Task: estimate the r2SCAN result for Ni3CuN [Pm-3m].
Answer: colour parameter L* 66, CIE 1976 a* coordinate 9, CIE b* 3 and CIE 1976 a,b chroma 10

Task: estimate the r2SCAN result for As1 K1 O8 P2 [#147].
Answer: Bader partial charge averaged over K sites 0.91 e, Bader partial charge averaged over As sites 3.06 e, Bader partial charge averaged over P sites 3.88 e and Bader partial charge averaged over O sites -1.47 e

Task: estimate the r2SCAN result for Al1 Ir1 Ti1 V1 [#216].
Answer: G 120 GPa, Young's modulus 297 GPa, transverse contraction ratio 0.24, mass per unit volume 9.08 g/cc, modulus of hydrostatic compression 193 GPa and AU 0.21

Q: What does r2SCAN give for YScNi2Ga2 [P-3m1]?
A: The R(450 nm) is 42 %, the R(550 nm) is 49 %, the R(633 nm) is 59 % and the R(650 nm) is 60 %.